Computed values

am-InGaZnO4, O atom (bonded to 2 In and 2 Zn; 2.74 Å from the defect) at an O vacancy holding one H (charge -1; as H on metal; the missing O was bonded to 3 In and 1 Zn; nearest metals In at 1.7 Å, Zn at 1.7 Å, In at 2.1 Å, In at 2.5 Å and Ga at 3.6 Å) by r2SCAN meta-GGA (remark: not checked against measurements; a learned potential made the glass; it may ionize in a larger cell; metals trap two of the electrons, and in HSE06 such forms are almost never as stable as charge +1; without the cell's charged background, about 0.2 eV higher per unit of positive charge; with the core hole its sign may differ) -> initial-state O 1s core-level binding energy shift relative to the O average in the defect-free film 0.19 eV, ΔEB(O 1s, initial state) with respect to the same site in the defect-free cell -0.17 eV
amorphous In-Ga-Zn oxide (In:Ga:Zn = 10:1:1), O atom (bonded to 3 In; 3.03 Å from the defect) at an O vacancy with one H 3.6 Å away (charge -1; as H on metal; the missing O was bonded to 3 In and 1 Zn; the metals nearest to the vacant site are In at 1.7 Å, In at 2.0 Å, In at 2.3 Å, In at 3.5 Å and In at 3.9 Å) by HSE06 on r2SCAN geometries (remark: such values missed their lab check; a learned potential made the glass; it may ionize in a larger cell; metals trap two of the electrons, and in HSE06 such forms are almost never as stable as charge +1) -> nuclear quadrupole coupling constant C_Q of ¹⁷O 2.97 MHz
rutile GeO2 (P42/mnm), pair made of substitutional N on the O site and H in an interstitial position, charge 0, Cs symmetry, local vibrational mode: the highest of 3, mainly a stretch of N-H by r2SCAN meta-GGA -> harmonic frequency shift on replacing the defect's hydrogen with deuterium -923.1 cm^-1, harmonic isotopic frequency ratio ω_H/ωD (D substituted for the H atom of the defect) 1.371, harmonic ¹⁴N → ¹⁵N isotope shift for the defect N atom -7.0 cm^-1
transfer of one chlorine atom from NiCl2* to the surface, leaving NiCl*, on H-modified NiSi(111) (Ni/Si-terminated, 2.6 preadsorbed H/nm²), 1.16 nm² cell by RPBE//rev-vdW-DF2 (remark: the layer rearranges into a higher form than its reference, and a lower one may exist) -> ETS − E(separately adsorbed products) 0.81 eV, ETS relative to the gas-phase reactant -2.22 eV, ΔEa,app (covered − clean), with gas-phase reference states 0.54 eV
V_O with added N near the a-HfO2/a-InGa3Zn2O8 interface, 1.0 Å into the amorphous HfO2 from interface 1 by TASK (remark: one site in one model; shallow levels aren't counted; the defect moves or rebonds away from this site; includes a wider rearrangement of the stack; a more oxidized form may be more stable) -> stable charge state at the VBM of amorphous InGa3Zn2O8 5 e
4-atom Re cluster on the bare AlN(10-10) surface, lowest heaped or upright form by r2SCAN+rVV10 -> closest Re···Re contact within the cluster 2.21 Å, minimum distance to surface N atoms 2.07 Å, sum of the Bader charges of the cluster atoms -0.35 e, net Hirshfeld spin moment of the cluster 0.1 Bohr magnetons, adhesion energy of the cluster to the support, without cluster relaxation energy (positive = attractive) 7.55 eV
α-Al2O3 (R-3c), substitutional Co on the Al site, charge -2, spin 1, about C3 symmetry, nucleus: Al with 6 O at 1.80 to 2.08 Å, 2.72 Å from the atom with the most spin, mean of 3 alike by DD-PBE0 on HSE06 geometries -> ²⁷Al nuclear quadrupole coupling constant (NQCC) -3.11 MHz, site spin magnetisation (Voronoi-cell integration) -0.002 electrons
hydroxylated monoclinic HfO2 (001) with a bridging OH coverage of 7.6 per nm², ordered monolayer of the aminosilane C10H17NSi (O-H* + R-SiMe2(NMe2) → O-SiMe2R* + HNMe2, R = phenyl), 2.53 molecules per nm², 2 per cell by rev-vdW-DF2 (remark: this kind of calculation missed its lab check; such changes were mostly too negative) -> vacuum level shift ΔE_vac on coating, excluding band bending -0.48 eV
the reaction NbBr5* → NbBr4* + Br* on Si-terminated NbSi2(10-12) precovered with 9.8 H per nm², 1.53 nm² cell by harmonic transition-state theory on optB88-vdW//rev-vdW-DF2 (remark: the same calculation in rev-vdW-DF2 missed its lab check on clean surfaces' barriers; the surface itself rearranges; the layer rearranges into a higher form than its reference, and a lower one may exist; it may split as it lands; may be too fast, as any rise to the separated fragments isn't counted) -> decadic logarithm of the forward rate coefficient in s⁻¹ at 200 °C 11.6, decadic logarithm of the forward rate coefficient in s⁻¹ at 300 °C 11.8, decadic logarithm of the forward rate coefficient in s⁻¹ at 400 °C 11.9
Ru(0001), with a quarter layer of O in hcp hollows (2×2), band of the Ru-C stretch of CH bonded to two C and Ru (mixed with the skeletal bend at CH bonded to two C and Ru; one mode per cell) at the reacting site after the step RuCp2 → Ru(C5H5)* + C5H5*, 1.0 nm² cell by r2SCAN+rVV10 (remark: not checked against measurements; the product may have lower forms) -> infrared band strength per cell for out-of-plane polarisation 0.0 km/mol
GaN(0001) carrying 0.75 F per outermost Ga atom, with 3.8 N/nm² each replaced by 3 F, reaction N(surface) + 3/2 F2(g) → 3 F(surface) + 1/2 N2(g), 1.05 nm² cell by HSE06//r2SCAN+rVV10 (remark: not checked against measurements; a rebuilt layer, which a real surface needn't reach; the polar slab has an unscreened field) -> average reaction energy from zero to this coverage -9.85 eV
H3O⁺-assisted Si–O bond scission by HF in the hafnium silicate cluster SiF3-OHf(OH)3 in water, 3 further explicit waters, etchant at 1 mol/L, its parts already together, associative path by ωB97M-V/C-PCM//B3LYP-D4 (remark: this method missed its lab check; the change with temperature is unreliable; the metal has fewer neighbors than in many solids, so may react far more easily than its film; the metal may hold too few waters; forms with a further bridge, which can be much lower, were left out) -> log10 of the Eyring rate constant per bond (s⁻¹) at 80 °C and 1 M preassociated etchant 6.4